Calculated properties

crystal & case & functional & remark & ΔE_TS relative to the clean surface (gas-phase reference for both) [eV] \\
\hline
splitting of surface-bound CH3OH into surface-bound CH3O and H on the rhodium (111) surface already carrying 1.9 ethylcyclopentadienyl ligands per square nanometer & 1.57 nm² cell & rev-vdW-DF2 & this method missed its lab check on clean surfaces' barriers; it binds differently on the clean surface; the clean surface's cell may differ in width & 0.00 \\
the reaction Ir(acac)(CO)2* + O* → Ir(CH3C(O)CC(CH3)O)(CO)2* + OH* on Ir(211) precovered with 7.7 O per nm² & 1.82 nm² cell, acac: acetylacetonate & r2SCAN+rVV10//rev-vdW-DF2 & the same calculation in rev-vdW-DF2 missed its lab check on clean surfaces' barriers & 1.37 \\